Relaxed structures from a DFT study of interstitial Ta at the 90° Shockley partial in Si (Fd-3m)

They can include metastable forms and reference structures, such as a clean host or a free molecule. Learned potentials proposed many of the starting structures, and made any amorphous part.

The defect in the dipole's cell (Si576Ta, charge +1), relaxed in r2SCAN:
577
Lattice="18.8433 -18.9121 -0.0004 21.0148 18.9121 -0.0003 0 0 15.3992" pbc="T T T"
Si 16.464 -12.986 0.042
Si 23.085 -12.997 0.046
Si 18.678 -12.203 0.037
Si 25.258 -12.165 0.042
Si 11.925 -9.859 0.022
Si 18.634 -9.844 -0.001
Si 7.473 -6.658 0.047
Si 9.703 -5.79 0.044
Si 30.714 5.767 0.008
Si 32.95 6.647 0.036
Si 26.252 9.057 0.005
Si 28.492 9.854 0.029
Si 15.144 12.212 0.013
Si 21.75 12.211 0.032
Si 17.33 13.01 0.029
Si 23.967 12.995 0.043
Si 21.016 -16.156 0.094
Si 16.584 -15.344 0.082
Si 9.694 -3.373 0.066
Si 5.068 -2.752 0.102
Si 31.691 -2.686 0.064
Si 35.395 2.753 0.114
Si 8.652 2.897 0.129
Si 30.758 3.317 0.053
Si 4.348 3.563 0.099
Si 17.235 15.362 0.078
Si 23.871 15.355 0.082
Si 19.417 16.159 0.081
Si 37.96 -0.395 0.158
Si 2.489 0.399 0.18
Si 35.7 0.4 0.22
Si 4.745 -0.396 0.253
Si 30.978 -0.387 0.318
Si 9.097 0.618 0.531
Si 11.364 0.63 1.428
Si 28.936 -0.66 1.642
Si 15.738 -0.394 1.701
Si 26.376 -3.628 1.848
Si 13.144 -3.474 1.826
Si 19.879 -3.545 1.845
Si 15.443 -2.741 1.827
Si 22.111 -2.744 1.847
Si 22.362 -0.392 1.801
Si 17.997 0.4 1.772
Si 24.607 0.401 1.78
Si 24.965 2.74 1.839
Si 18.278 2.751 1.827
Si 11.78 2.912 1.788
Si 13.994 3.6 1.809
Si 20.514 3.554 1.845
Si 14.053 5.939 1.848
Si 21.937 -9.855 1.923
Si 15.292 -9.837 1.926
Si 28.518 -9.802 1.877
Si 17.523 -9.056 1.919
Si 24.131 -9.055 1.918
Si 30.734 -6.802 1.884
Si 17.549 -6.694 1.881
Si 24.137 -6.717 1.884
Si 26.337 -5.957 1.868
Si 13.081 -5.856 1.879
Si 19.779 -5.905 1.879
Si 32.881 -5.913 1.927
Si 28.575 -2.945 1.856
Si 27.28 3.472 1.869
Si 20.625 5.912 1.875
Si 27.341 5.855 1.888
Si 29.602 6.606 1.943
Si 16.254 6.72 1.866
Si 22.858 6.701 1.888
Si 9.687 6.795 1.867
Si 29.613 9.02 1.945
Si 16.27 9.069 1.897
Si 22.894 9.064 1.919
Si 11.904 9.798 1.878
Si 25.126 9.845 1.934
Si 18.471 9.86 1.913
Si 18.433 12.215 1.949
Si 17.711 -16.145 2.014
Si 19.905 -15.352 2.012
Si 13.095 -13.011 1.97
Si 19.789 -12.998 1.968
Si 15.322 -12.206 1.959
Si 21.984 -12.206 1.965
Si 10.814 -9.032 1.951
Si 10.825 -6.625 1.955
Si 6.317 -5.89 1.977
Si 32.794 -3.56 1.958
Si 6.246 -3.518 2.014
Si 8.466 -2.652 2.026
Si 34.956 -2.747 1.996
Si 31.968 2.67 2.032
Si 5.445 2.764 2.034
Si 34.187 3.536 2.003
Si 7.572 3.657 2.042
Si 7.51 5.988 1.973
Si 25.105 12.215 1.964
Si 20.634 13.002 1.96
Si 20.532 15.358 2
Si 22.731 16.146 2.013
Si 1.418 -0.405 2.095
Si 34.541 -0.409 2.113
Si 39.024 0.407 2.079
Si 32.223 0.324 2.196
Si 5.816 0.418 2.2
Si 8.093 -0.313 2.388
Si 12.375 -0.304 3.424
Si 27.963 0.302 3.573
Si 14.669 0.408 3.602
Si 12.023 -2.646 3.743
Si 19.064 -0.396 3.711
Si 25.692 -0.407 3.674
Si 21.314 0.411 3.733
Si 14.998 2.753 3.727
Si 10.777 3.758 3.739
Si 18.635 -9.844 3.848
Si 25.221 -9.832 3.847
Si 20.848 -9.053 3.843
Si 27.417 -9.058 3.804
Si 14.167 -9.047 3.847
Si 14.192 -6.667 3.809
Si 20.871 -6.695 3.808
Si 27.412 -6.74 3.793
Si 29.632 -6.068 3.794
Si 16.445 -5.902 3.801
Si 23.083 -5.896 3.805
Si 29.633 -3.768 3.774
Si 16.542 -3.539 3.76
Si 23.176 -3.54 3.775
Si 25.392 -2.753 3.763
Si 18.8 -2.749 3.767
Si 28.395 2.639 3.785
Si 21.606 2.76 3.764
Si 17.218 3.55 3.755
Si 23.873 3.548 3.775
Si 17.318 5.909 3.789
Si 23.969 5.909 3.808
Si 10.781 6.063 3.78
Si 13 6.74 3.78
Si 19.535 6.703 3.804
Si 26.225 6.666 3.822
Si 13.001 9.059 3.803
Si 19.566 9.062 3.835
Si 21.782 9.849 3.849
Si 15.185 9.867 3.82
Si 15.145 12.21 3.847
Si 21.019 -16.155 3.943
Si 16.561 -15.349 3.923
Si 16.458 -12.99 3.888
Si 23.086 -12.996 3.895
Si 18.673 -12.204 3.885
Si 25.258 -12.164 3.892
Si 11.929 -9.849 3.876
Si 7.475 -6.663 3.893
Si 9.704 -5.791 3.892
Si 9.695 -3.374 3.915
Si 31.752 -2.867 3.937
Si 35.363 2.758 3.931
Si 30.726 3.388 3.914
Si 4.349 3.565 3.948
Si 30.717 5.797 3.888
Si 32.949 6.666 3.89
Si 26.256 9.049 3.851
Si 28.495 9.848 3.873
Si 21.75 12.209 3.881
Si 17.329 13.012 3.873
Si 23.968 12.992 3.894
Si 17.226 15.363 3.911
Si 23.872 15.352 3.931
Si 19.407 16.163 3.923
Si 5.068 -2.754 3.95
Si 37.922 -0.394 3.988
Si 2.498 0.401 4.019
Si 35.647 0.397 4.018
Si 8.652 2.895 3.979
Si 4.751 -0.397 4.098
Si 31.293 -0.588 4.257
Si 9.095 0.617 4.381
Si 11.361 0.629 5.277
Si 29.076 -0.623 5.364
Si 15.741 -0.393 5.556
Si 18.002 0.402 5.631
Si 24.656 0.402 5.622
Si 11.778 2.911 5.638
Si 28.518 -9.799 5.726
Si 30.732 -6.788 5.727
Si 17.553 -6.691 5.731
Si 24.157 -6.698 5.732
Si 13.081 -5.852 5.729
Si 19.784 -5.9 5.729
Si 26.362 -5.929 5.713
Si 26.424 -3.591 5.685
Si 13.144 -3.472 5.677
Si 19.887 -3.541 5.696
Si 28.641 -2.906 5.673
Si 15.443 -2.738 5.678
Si 22.12 -2.738 5.696
Si 22.398 -0.388 5.651
Si 24.971 2.746 5.698
Si 18.286 2.753 5.678
Si 27.271 3.481 5.709
Si 13.991 3.599 5.66
Si 20.527 3.552 5.696
Si 14.053 5.938 5.7
Si 20.629 5.911 5.726
Si 27.34 5.859 5.746
Si 16.252 6.725 5.715
Si 22.864 6.696 5.739
Si 9.687 6.797 5.717
Si 16.268 9.074 5.746
Si 11.901 9.809 5.726
Si 13.099 -13.011 5.817
Si 19.792 -12.994 5.815
Si 15.324 -12.204 5.807
Si 21.988 -12.2 5.813
Si 15.295 -9.835 5.775
Si 21.945 -9.846 5.772
Si 17.526 -9.053 5.768
Si 10.813 -9.023 5.802
Si 24.141 -9.041 5.766
Si 10.825 -6.62 5.807
Si 32.907 -5.968 5.795
Si 6.318 -5.894 5.825
Si 32.848 -3.638 5.844
Si 34.19 3.532 5.843
Si 7.51 5.989 5.822
Si 29.595 6.636 5.8
Si 29.609 9.037 5.803
Si 22.897 9.06 5.77
Si 25.132 9.834 5.784
Si 18.471 9.86 5.761
Si 18.432 12.213 5.792
Si 25.107 12.208 5.814
Si 20.633 13.003 5.806
Si 20.529 15.358 5.842
Si 17.706 -16.141 5.85
Si 19.902 -15.349 5.856
Si 6.245 -3.52 5.862
Si 34.982 -2.756 5.851
Si 8.465 -2.653 5.875
Si 1.422 -0.402 5.925
Si 39.033 0.411 5.894
Si 31.972 2.664 5.852
Si 5.447 2.765 5.883
Si 7.574 3.658 5.891
Si 22.729 16.148 5.857
Si 34.625 -0.407 5.985
Si 5.814 0.418 6.05
Si 32.339 0.319 6.106
Si 8.091 -0.315 6.238
Si 12.37 -0.303 7.273
Si 28.09 0.297 7.387
Si 25.779 -0.4 7.504
Si 14.662 0.409 7.45
Si 27.421 -6.728 7.64
Si 29.638 -6.048 7.642
Si 16.448 -5.899 7.65
Si 29.65 -3.743 7.615
Si 16.545 -3.536 7.609
Si 23.198 -3.53 7.619
Si 18.805 -2.747 7.616
Si 25.42 -2.74 7.601
Si 12.02 -2.646 7.593
Si 19.084 -0.396 7.564
Si 21.347 0.407 7.586
Si 28.422 2.646 7.616
Si 14.996 2.753 7.576
Si 21.614 2.759 7.623
Si 23.882 3.541 7.633
Si 17.215 3.553 7.6
Si 10.776 3.758 7.589
Si 17.316 5.913 7.637
Si 10.781 6.063 7.63
Si 12.999 6.743 7.63
Si 16.469 -12.981 7.735
Si 23.088 -12.993 7.744
Si 18.682 -12.197 7.734
Si 25.259 -12.159 7.74
Si 11.933 -9.843 7.724
Si 18.641 -9.838 7.697
Si 25.225 -9.826 7.695
Si 14.171 -9.043 7.695
Si 20.855 -9.046 7.692
Si 27.421 -9.049 7.653
Si 7.472 -6.658 7.747
Si 14.195 -6.663 7.658
Si 20.881 -6.688 7.656
Si 23.095 -5.886 7.652
Si 9.703 -5.79 7.744
Si 30.745 3.4 7.741
Si 30.726 5.808 7.728
Si 23.972 5.904 7.664
Si 19.534 6.706 7.65
Si 26.23 6.658 7.681
Si 32.957 6.674 7.735
Si 26.257 9.044 7.71
Si 13 9.064 7.651
Si 19.565 9.064 7.683
Si 15.19 9.856 7.684
Si 21.781 9.852 7.695
Si 28.492 9.856 7.729
Si 15.157 12.193 7.724
Si 21.749 12.212 7.728
Si 17.339 13.002 7.725
Si 23.966 12.994 7.74
Si 21.02 -16.154 7.786
Si 16.575 -15.339 7.769
Si 9.693 -3.374 7.766
Si 31.783 -2.879 7.785
Si 5.067 -2.753 7.798
Si 37.994 -0.39 7.826
Si 35.762 0.418 7.846
Si 35.382 2.767 7.768
Si 8.651 2.895 7.829
Si 4.35 3.566 7.795
Si 17.242 15.351 7.764
Si 23.87 15.354 7.777
Si 19.421 16.16 7.774
Si 4.744 -0.397 7.946
Si 2.489 0.4 7.864
Si 31.375 -0.593 8.104
Si 9.093 0.617 8.232
Si 11.359 0.63 9.128
Si 29.17 -0.61 9.245
Si 15.736 -0.393 9.399
Si 26.434 -3.576 9.532
Si 13.143 -3.472 9.526
Si 19.895 -3.538 9.542
Si 28.651 -2.883 9.519
Si 15.441 -2.739 9.526
Si 22.134 -2.737 9.541
Si 22.446 -0.392 9.503
Si 17.994 0.403 9.468
Si 24.737 0.387 9.473
Si 18.277 2.754 9.522
Si 11.778 2.911 9.488
Si 13.992 3.6 9.509
Si 20.514 3.556 9.539
Si 14.052 5.939 9.55
Si 15.301 -9.827 9.623
Si 21.95 -9.842 9.621
Si 28.52 -9.797 9.573
Si 17.531 -9.048 9.616
Si 24.145 -9.036 9.615
Si 30.736 -6.782 9.573
Si 17.557 -6.686 9.579
Si 24.163 -6.691 9.581
Si 13.081 -5.853 9.578
Si 19.789 -5.897 9.575
Si 26.369 -5.917 9.561
Si 24.993 2.735 9.558
Si 27.306 3.448 9.559
Si 27.353 5.84 9.607
Si 20.624 5.915 9.573
Si 29.602 6.631 9.645
Si 16.253 6.72 9.57
Si 22.858 6.703 9.584
Si 9.688 6.799 9.566
Si 16.272 9.068 9.607
Si 22.893 9.065 9.617
Si 11.902 9.813 9.574
Si 25.126 9.845 9.631
Si 18.473 9.858 9.613
Si 18.437 12.211 9.647
Si 17.722 -16.14 9.693
Si 19.914 -15.346 9.703
Si 13.113 -12.995 9.661
Si 19.796 -12.991 9.664
Si 15.337 -12.194 9.654
Si 21.992 -12.196 9.662
Si 10.815 -9.026 9.652
Si 10.825 -6.621 9.657
Si 6.315 -5.889 9.677
Si 32.906 -5.947 9.658
Si 32.836 -3.609 9.725
Si 6.243 -3.516 9.713
Si 34.989 -2.762 9.692
Si 8.463 -2.651 9.726
Si 32.004 2.683 9.667
Si 5.443 2.765 9.732
Si 34.213 3.554 9.682
Si 7.571 3.658 9.741
Si 7.511 5.99 9.671
Si 29.611 9.036 9.653
Si 25.103 12.216 9.662
Si 20.636 13.002 9.659
Si 20.536 15.357 9.694
Si 22.734 16.148 9.71
Si 1.432 -0.402 9.786
Si 34.74 -0.403 9.777
Si 32.523 0.378 9.834
Si 39.048 0.413 9.757
Si 5.807 0.418 9.899
Si 8.087 -0.313 10.088
Si 12.371 -0.304 11.123
Si 28.202 0.262 11.315
Si 14.664 0.408 11.299
Si 12.021 -2.646 11.443
Si 19.072 -0.396 11.395
Si 25.813 -0.4 11.411
Si 21.327 0.409 11.405
Si 14.996 2.752 11.426
Si 10.776 3.76 11.438
Si 18.641 -9.837 11.546
Si 25.227 -9.825 11.544
Si 14.171 -9.047 11.545
Si 20.855 -9.047 11.541
Si 27.424 -9.045 11.5
Si 14.194 -6.666 11.507
Si 20.879 -6.688 11.504
Si 27.423 -6.723 11.488
Si 29.646 -6.04 11.489
Si 16.448 -5.901 11.498
Si 23.094 -5.889 11.501
Si 29.665 -3.728 11.451
Si 16.544 -3.538 11.456
Si 23.196 -3.529 11.469
Si 18.803 -2.748 11.459
Si 25.424 -2.742 11.456
Si 28.415 2.641 11.542
Si 21.598 2.76 11.459
Si 17.215 3.549 11.452
Si 23.859 3.55 11.463
Si 17.318 5.908 11.489
Si 23.964 5.911 11.504
Si 10.781 6.065 11.479
Si 12.998 6.746 11.479
Si 19.534 6.705 11.502
Si 26.219 6.672 11.517
Si 13 9.067 11.5
Si 19.565 9.064 11.536
Si 15.188 9.864 11.537
Si 21.781 9.852 11.547
Si 21.017 -16.153 11.641
Si 16.6 -15.338 11.613
Si 16.473 -12.98 11.582
Si 23.088 -12.993 11.594
Si 18.685 -12.197 11.584
Si 25.261 -12.159 11.59
Si 11.932 -9.848 11.576
Si 7.472 -6.657 11.596
Si 9.702 -5.789 11.593
Si 9.693 -3.373 11.616
Si 31.75 -2.746 11.633
Si 35.416 2.76 11.589
Si 30.767 3.385 11.591
Si 4.349 3.566 11.647
Si 30.721 5.81 11.584
Si 32.961 6.663 11.584
Si 26.252 9.055 11.551
Si 28.491 9.856 11.576
Si 15.15 12.205 11.582
Si 21.75 12.212 11.581
Si 17.337 13.002 11.577
Si 23.967 12.996 11.593
Si 17.244 15.352 11.61
Si 23.871 15.356 11.631
Si 19.425 16.158 11.628
Si 5.067 -2.751 11.651
Si 31.395 -0.4 11.696
Si 37.999 -0.394 11.692
Si 2.491 0.401 11.725
Si 35.763 0.412 11.701
Si 8.651 2.896 11.678
Si 4.745 -0.395 11.802
Si 9.091 0.618 12.08
Si 11.359 0.63 12.977
Si 15.74 -0.394 13.247
Si 28.8 -0.902 13.331
Si 22.379 -0.389 13.331
Si 18 0.4 13.315
Si 24.631 0.406 13.288
Si 11.777 2.911 13.337
Si 28.52 -9.793 13.424
Si 30.732 -6.775 13.426
Si 17.553 -6.691 13.428
Si 24.125 -6.732 13.432
Si 26.326 -5.989 13.416
Si 13.081 -5.855 13.428
Si 19.784 -5.902 13.425
Si 26.332 -3.669 13.395
Si 13.144 -3.473 13.375
Si 19.885 -3.542 13.389
Si 28.568 -3.157 13.413
Si 15.443 -2.74 13.375
Si 22.119 -2.74 13.387
Si 24.929 2.747 13.392
Si 18.28 2.75 13.373
Si 27.22 3.496 13.408
Si 13.991 3.599 13.358
Si 20.517 3.553 13.389
Si 14.052 5.938 13.398
Si 20.625 5.913 13.423
Si 27.326 5.876 13.445
Si 16.253 6.719 13.418
Si 22.859 6.701 13.434
Si 9.688 6.802 13.416
Si 11.903 9.818 13.423
Si 13.113 -13.001 13.515
Si 19.788 -12.999 13.517
Si 15.341 -12.202 13.506
Si 21.984 -12.21 13.513
Si 21.934 -9.86 13.472
Si 15.298 -9.833 13.474
Si 17.529 -9.053 13.467
Si 24.127 -9.066 13.466
Si 10.812 -9.028 13.501
Si 10.824 -6.622 13.506
Si 6.316 -5.89 13.527
Si 32.887 -5.905 13.5
Si 34.98 -2.786 13.544
Ta 30.189 1.053 13.544
Si 32.103 2.787 13.51
Si 34.332 3.543 13.537
Si 7.511 5.992 13.521
Si 29.587 6.628 13.495
Si 29.607 9.035 13.502
Si 16.271 9.066 13.454
Si 22.894 9.064 13.468
Si 25.127 9.844 13.481
Si 18.471 9.861 13.464
Si 18.434 12.215 13.501
Si 25.104 12.215 13.513
Si 20.635 13.003 13.511
Si 17.709 -16.145 13.557
Si 19.903 -15.353 13.56
Si 6.245 -3.517 13.564
Si 32.793 -3.548 13.56
Si 8.465 -2.651 13.576
Si 1.424 -0.402 13.645
Si 32.554 0.311 13.575
Si 39.034 0.409 13.63
Si 5.445 2.766 13.583
Si 7.573 3.66 13.591
Si 20.534 15.358 13.55
Si 22.733 16.149 13.563
Si 34.762 -0.431 13.659
Si 5.811 0.419 13.752
Si 8.09 -0.313 13.94
Si 12.374 -0.304 14.972
Si 14.667 0.408 15.148
Si 25.606 -0.412 15.222
Si 27.871 0.264 15.213
Si 27.412 -6.739 15.348
Si 16.445 -5.904 15.349
Si 16.542 -3.54 15.307
Si 23.163 -3.547 15.322
Si 18.802 -2.751 15.311
Si 25.38 -2.768 15.317
Si 12.022 -2.646 15.292
Si 19.066 -0.398 15.251
Si 21.317 0.41 15.266
Si 28.35 2.622 15.29
Si 14.997 2.752 15.275
Si 21.594 2.76 15.317
Si 17.217 3.548 15.301
Si 23.854 3.551 15.328
Si 10.777 3.76 15.288
Si 17.319 5.906 15.338
Si 10.781 6.066 15.328
Si 13 6.745 15.327
Si 13 9.065 15.347
Si 25.221 -9.833 15.397
Si 14.166 -9.054 15.395
Si 20.847 -9.056 15.393
Si 27.419 -9.057 15.355
Si 14.191 -6.671 15.357
Si 20.866 -6.698 15.357
Si 29.639 -6.077 15.358
Si 23.077 -5.903 15.354
Si 29.652 -3.776 15.379
Si 23.962 5.912 15.358
Si 19.535 6.704 15.351
Si 26.216 6.677 15.376
Si 19.566 9.063 15.385
Si 15.185 9.869 15.377
Si 21.782 9.851 15.397
